* InTe (P63/mmc), (20-23) surface: r2SCAN+rVV10 surface energy 0.41 J/m2